DFT results

At the rev-vdW-DF2 level, a 3-layer stack of GaSe in AbbA BccB AbbA stacking (stacking written from the bottom layer up, anion sites capitalized) (remark: not checked against measurements) shows a VB edge position relative to E_vac on the upper side of -5.501 eV and a conduction band minimum relative to the top vacuum level of -4.358 eV.
According to HSE06, carbon replacing silicon (C_Si) in beta-Si3N4 (lowest-energy configuration for each charge state) (remark: the supercell may bias an open shell's anisotropy; a charge isn't stable at this strain; not checked against measurements) has an E_form(ε_biax = -2%) − E_form(ε_biax = 0), (001) plane, q = +1, E_F = E_V of 74 meV.